Computed values

orthorhombic Ta5Mo3 (Pmm2, No. 25), neutral Vac_{Mo} defect (next to 4 Mo and 4 Ta), 32-site supercell / r²SCAN+SOC / density of electronic states g(E) within roughly 0.4 eV on either side of the Fermi level 0.874 states/eV per atom
cubic YIn3N4 (Pm-3m, No. 221), C_{N} defect (next to 6 In), C doping level: 12.5% / r2SCAN / lattice constant a 4.751 Å / average nearest-neighbor distance at the 6-coordinate dopant site 2.369 Å / change in cell volume per atom 1.222 %
(110)-oriented tetragonal Pb3Sn2S3Se2 surface (I4mm, No. 107), 8.9 Å thin film / HSE06 / computed lowest direct band-gap energy E_dir 1.163 eV
(101)-oriented tetragonal La4RhPd surface (P4/mcc, No. 124), 7.1 Å thin film / r2SCAN / work function φ 2.74 eV
orthorhombic HfRhAs (Pnma, No. 62) / r2SCAN / lattice constant a 6.578 Å / unit-cell parameter b 3.901 Å / c-axis length 7.564 Å / crystal density 12.19 g/cm³ / mean nearest-neighbor separation 2.569 Å / shortest nearest-neighbor distance 2.485 Å
tetragonal MgCuIn4 (I4/mcm, No. 140), neutral Vac_{In} defect, 24-atom simulation cell, with respect to the elemental phases / r2SCAN / energy of formation 0.61 eV
(11-20)-oriented hexagonal ordered ScTe0.5Se0.5 surface (P-6m2, No. 187), 7.7 Å thin film / v2-sregTM / density of electronic states g(E) within roughly 0.2 eV on either side of the Fermi level 0.836 states/eV per atom
PdCuAsO (P4/nmm), neutral Pd vacancy, 32-atom cell / r2SCAN / density of electronic states g(E) within roughly 0.4 eV on either side of the Fermi level 0.411 states/eV per atom
Sn2GeSi (P-6m2), In substituting for Si, 1 in 8 / PBEsol / density of electronic states g(E) within roughly 0.4 eV on either side of the Fermi level 0.127 states/eV per atom
YLuO3 (Cm), Ti substituting for Lu (site 2 of 3), 1 in 6 / PBEsol / energy of substitution 2.54 eV
trigonal Cr4VTe8 (P-3m1, No. 164), Sb_{Te} defect (4-fold site), 1 out of 16 / r2SCAN (remark: doubtful: it includes the strain energy of another functional's geometry) / energy of substitution 1.09 eV
orthorhombic Ti2ZnO (Cmcm, No. 63) / MACE-MPA-0 (machine-learned potential) / incompressibility 149 GPa